Calculated properties

Crystal & System & Theory & Arsenic 4p content of the orbital containing the added electron in the fragmented negative ion [%] & Chlorine 3p content of the orbital containing the added electron in the fragmented negative ion [%] & Hydrogen 1s content of the orbital containing the added electron in the fragmented negative ion [%] & RMS orbital radius r_rms of the additional electron in the fragmented negative ion [Å] \\
\hline
gaseous BCl3(AsH3) & name: (arsine)trichloroboron & ωB97M-V//ωB97X-D3(BJ) & 86 & 6 & 4 & 2.0 \\